DFT results

Q: What does r2SCAN+rVV10 give for amorphous Al2O3 with F (rearranged, 0.9 HF adsorbed per nm²) (1.11 nm² supercell) (remark: a rebuilt layer, which a real surface needn't reach; one patch of a glass that a learned potential made)?
A: The vacuum-referenced VBM of the slab's upper half is -8.86 eV and the local LUMO energy in the slab's upper half (vacuum level as zero) is -3.25 eV.

Task: estimate the HSE06//r2SCAN+rVV10 result for the reconstructed clean β-Ga2O3(010) surface after adsorption of 20.4 H/nm² (1.37 nm² supercell) (remark: a rebuilt layer, which a real surface needn't reach).
Answer: vacuum-referenced VBM of the slab's upper half -7.42 eV and local LUMO energy in the slab's upper half (vacuum level as zero) -2.06 eV